Formula	System	Functional	Remark	Result
amine-functionalized monoclinic HfO2(001) bearing 3.8 bridging NH2 and 3.8 bridging OH groups per square nanometer	reaction [C4H9S]* + HfCl4 → Cl* + [C4H9S]HfCl3 at a full inhibitor layer of butanethiol (bound by BuSH + NH2* → C4H9S* + NH3; 3.8 per nm²), 1.06 nm² surface unit cell, gas-phase pressure of 10 Pa	transition-state theory on ωB97M-V//r2SCAN+rVV10	not checked against measurements; from a constrained structure, not a true saddle; in the adsorbed product the ligand only bridges to the surface; the constraint may raise the top; the slab has a lower form; with estimated vibrations	log₁₀ of the net reaction rate per surface site (s⁻¹) at 150 °C, side reactions ignored -8.6; log₁₀ of the net reaction rate per surface site (s⁻¹) at 250 °C, side reactions ignored -7.1; log₁₀ of the net reaction rate per surface site (s⁻¹) at 350 °C, side reactions ignored -6.1
bare TiN(100) surface	reaction Ru(tmm)(CO)3 → Ru(tmm)(CO)2* + CO* (Ru(tmm)(CO)3 = tricarbonyl(trimethylenemethane)ruthenium) at a full inhibitor layer of diethyl disulfide (bound by Et2S2 → 2 C2H5S*; 2.8 per nm²), 1.78 nm² surface unit cell, gas-phase pressure of 10 Pa	transition-state theory on r2SCAN+rVV10	not checked against measurements; its electronic state is in doubt; with estimated vibrations	Arrhenius activation energy of the surface reaction starting from the adsorbed state at 250 °C 2.38 eV; lg(A/s⁻¹) for the forward reaction of the adsorbed reactant, T = 250 °C 11.3; common logarithm of the forward reaction rate coefficient (per second, from the adsorbed state) at 250 °C -11.6; base-10 logarithm of the per-site forward rate in s⁻¹ at 250 °C, assuming no reverse reaction -21.4
a-SiO2 (4.1 OH/nm²)	reaction O-[C3H9Si]* + Al(iBu)3 → O-Al(iBu)2* + [C3H9Si]iBu (Al(iBu)3 = triisobutylaluminium) at a full inhibitor layer of (dimethylamino)trimethylsilane (bound by SiMe3(NMe2) + H* → SiC3H9* + C2H7N; 2.8 per nm²), 1.45 nm² surface unit cell, gas-phase pressure of 10 Pa	transition-state theory on ωB97M-V//r2SCAN+rVV10	not checked against measurements; from a constrained structure, not a true saddle; one patch of a glass that a learned potential made; the slab has a lower form; with estimated vibrations	common logarithm of the forward reaction rate coefficient (per second, from the adsorbed state) at 250 °C -8.2
W (110), bare	reaction Hf(NMe2)4 → C8H23HfN4* + H* (by C-H scission; Hf(NMe2)4 = tetrakis(dimethylamido)hafnium) at a full inhibitor layer of (tert-butyl)(dimethylamino)dimethylsilane (bound by SiMe2(tBu)(NMe2) → SiC8H20N* + ½ H2; 2.0 per nm²), less one molecule per cell,, 1.48 nm² surface unit cell, gas-phase pressure of 10 Pa	transition-state theory on optB88-vdW//r2SCAN+rVV10	not checked against measurements; an unconfirmed saddle; with estimated vibrations	Arrhenius activation energy of the surface reaction starting from the adsorbed state at 250 °C 0.37 eV; common logarithm of the forward reaction rate coefficient (per second, from the adsorbed state) at 250 °C 9.5; decadic logarithm of the reverse reaction rate constant, k in s⁻¹, at 250 °C -1.6; base-10 logarithm of the reactive sticking coefficient, 250 °C -4.0